First-principles data

[detailed balance with unit sticking on optB88-vdW//rev-vdW-DF2] CH3CH2CH2CH3 adsorbed on Rh(111) (remark: the same calculation in rev-vdW-DF2 missed its lab check on binding energies): base-10 logarithm of the desorption rate constant in s⁻¹ at 200 °C = 8.8, base-10 logarithm of the desorption rate constant in s⁻¹ at 300 °C = 10.0, base-10 logarithm of the desorption rate constant in s⁻¹ at 400 °C = 10.7
[detailed balance with unit sticking on optB88-vdW//rev-vdW-DF2] NHNH/Pt(111) adsorption system (remark: the same calculation in rev-vdW-DF2 missed its lab check on binding energies): base-10 logarithm of the desorption rate constant in s⁻¹ at 200 °C = 2.2, base-10 logarithm of the desorption rate constant in s⁻¹ at 300 °C = 4.8, base-10 logarithm of the desorption rate constant in s⁻¹ at 400 °C = 6.7
[detailed balance with unit sticking on rev-vdW-DF2] MoOBr3/Mo(111) adsorption system (remark: this method missed its lab check on binding energies; some starts fell apart, so it may be short-lived): base-10 logarithm of the desorption rate constant in s⁻¹ at 200 °C = -40.5, base-10 logarithm of the desorption rate constant in s⁻¹ at 300 °C = -30.2, base-10 logarithm of the desorption rate constant in s⁻¹ at 400 °C = -23.0
[detailed balance with unit sticking on RPBE//rev-vdW-DF2] adsorbed Al(C2H5)Cl2 on Al/Sc-terminated Al3Sc(111) (remark: the same calculation in rev-vdW-DF2 missed its lab check on binding energies): base-10 logarithm of the desorption rate constant in s⁻¹ at 200 °C = 10.2, base-10 logarithm of the desorption rate constant in s⁻¹ at 300 °C = 11.4, base-10 logarithm of the desorption rate constant in s⁻¹ at 400 °C = 12.2
[detailed balance with unit sticking on optB88-vdW//rev-vdW-DF2] adsorbed NH3 on Hf/N-terminated HfN(100) (remark: the same calculation in rev-vdW-DF2 missed its lab check on binding energies; the program warned about an electronic state): base-10 logarithm of the desorption rate constant in s⁻¹ at 200 °C = 4.1, base-10 logarithm of the desorption rate constant in s⁻¹ at 300 °C = 5.9, base-10 logarithm of the desorption rate constant in s⁻¹ at 400 °C = 7.2
[detailed balance with unit sticking on optB88-vdW//rev-vdW-DF2] Si-terminated C49-TiSi2(021) slab (cell edges a < c < b) with adsorbed TiI3 (remark: the same calculation in rev-vdW-DF2 missed its lab check on binding energies): base-10 logarithm of the desorption rate constant in s⁻¹ at 200 °C = -11.5, base-10 logarithm of the desorption rate constant in s⁻¹ at 300 °C = -6.4, base-10 logarithm of the desorption rate constant in s⁻¹ at 400 °C = -2.8
[detailed balance with unit sticking on rev-vdW-DF2] surface-bound N(CH3)3 on aluminum-terminated Al3Ti(110) (remark: this method missed its lab check on binding energies): base-10 logarithm of the desorption rate constant in s⁻¹ at 200 °C = 6.6, base-10 logarithm of the desorption rate constant in s⁻¹ at 300 °C = 8.3, base-10 logarithm of the desorption rate constant in s⁻¹ at 400 °C = 9.4
[detailed balance with unit sticking on rev-vdW-DF2] surface-bound CH2CNH on aluminum-terminated RuAl(100) (remark: this method missed its lab check on binding energies): base-10 logarithm of the desorption rate constant in s⁻¹ at 200 °C = -6.9, base-10 logarithm of the desorption rate constant in s⁻¹ at 300 °C = -2.5, base-10 logarithm of the desorption rate constant in s⁻¹ at 400 °C = 0.6
[detailed balance with unit sticking on rev-vdW-DF2] adsorbed cyclo-CH(SiH3)CHCHCHCH on hexagonal MoSi2(10-11) with Si termination (remark: this method missed its lab check on binding energies): base-10 logarithm of the desorption rate constant in s⁻¹ at 200 °C = 5.9, base-10 logarithm of the desorption rate constant in s⁻¹ at 300 °C = 8.0, base-10 logarithm of the desorption rate constant in s⁻¹ at 400 °C = 9.4
[detailed balance with unit sticking on optB88-vdW//rev-vdW-DF2] Ru(acac)2(CO)2 adsorbed on Ru(0001), acac: acetylacetonate (remark: the same calculation in rev-vdW-DF2 missed its lab check on binding energies): base-10 logarithm of the desorption rate constant in s⁻¹ at 200 °C = -8.8, base-10 logarithm of the desorption rate constant in s⁻¹ at 300 °C = -3.5, base-10 logarithm of the desorption rate constant in s⁻¹ at 400 °C = 0.2
[detailed balance with unit sticking on optB88-vdW//rev-vdW-DF2] Al(CH3)3 adsorbed on W(110) (remark: the same calculation in rev-vdW-DF2 missed its lab check on binding energies; some starts fell apart, so it may be short-lived): base-10 logarithm of the desorption rate constant in s⁻¹ at 200 °C = 0.6, base-10 logarithm of the desorption rate constant in s⁻¹ at 300 °C = 3.9, base-10 logarithm of the desorption rate constant in s⁻¹ at 400 °C = 6.1
[detailed balance with unit sticking on r2SCAN+rVV10//rev-vdW-DF2] adsorbed CH3CHCHC(CH3)O on Co/Si-terminated CoSi(100) (remark: the same calculation in rev-vdW-DF2 missed its lab check on binding energies; the slab's lower magnetic state isn't used): base-10 logarithm of the desorption rate constant in s⁻¹ at 200 °C = -6.3, base-10 logarithm of the desorption rate constant in s⁻¹ at 300 °C = -1.9, base-10 logarithm of the desorption rate constant in s⁻¹ at 400 °C = 1.2
[detailed balance with unit sticking on r2SCAN+rVV10//rev-vdW-DF2] adsorbed AlHI2 on Al/Ir-terminated IrAl(110) (remark: the same calculation in rev-vdW-DF2 missed its lab check on binding energies; a bond is so stretched that an adsorbate may be little more than its pieces; some starts fell apart, so it may be short-lived): base-10 logarithm of the desorption rate constant in s⁻¹ at 200 °C = -21.3, base-10 logarithm of the desorption rate constant in s⁻¹ at 300 °C = -14.6, base-10 logarithm of the desorption rate constant in s⁻¹ at 400 °C = -10.0
[detailed balance with unit sticking on optB88-vdW//rev-vdW-DF2] NO adsorbed on Si-terminated Mo3Si(110) (remark: the same calculation in rev-vdW-DF2 missed its lab check on binding energies): base-10 logarithm of the desorption rate constant in s⁻¹ at 200 °C = -7.8, base-10 logarithm of the desorption rate constant in s⁻¹ at 300 °C = -3.7, base-10 logarithm of the desorption rate constant in s⁻¹ at 400 °C = -0.8
[detailed balance with unit sticking on optB88-vdW//rev-vdW-DF2] adsorbed CH3CH(CH3)NCHCHNC(CH2)CH3 on Al/Ni-terminated NiAl(110) (remark: the same calculation in rev-vdW-DF2 missed its lab check on binding energies): base-10 logarithm of the desorption rate constant in s⁻¹ at 200 °C = -4.8, base-10 logarithm of the desorption rate constant in s⁻¹ at 300 °C = -0.3, base-10 logarithm of the desorption rate constant in s⁻¹ at 400 °C = 2.8
[detailed balance with unit sticking on r2SCAN+rVV10//rev-vdW-DF2] HCN adsorbed on Si-terminated ZrSi2(021) (axes c < a < b) (remark: the same calculation in rev-vdW-DF2 missed its lab check on binding energies): base-10 logarithm of the desorption rate constant in s⁻¹ at 200 °C = -2.8, base-10 logarithm of the desorption rate constant in s⁻¹ at 300 °C = 0.7, base-10 logarithm of the desorption rate constant in s⁻¹ at 400 °C = 3.1
[detailed balance with unit sticking on rev-vdW-DF2] Ir(211) surface with adsorbed Ir(acac)(CO)2, acac: acetylacetonate (remark: this method missed its lab check on binding energies): base-10 logarithm of the desorption rate constant in s⁻¹ at 200 °C = -28.1, base-10 logarithm of the desorption rate constant in s⁻¹ at 300 °C = -20.1, base-10 logarithm of the desorption rate constant in s⁻¹ at 400 °C = -14.4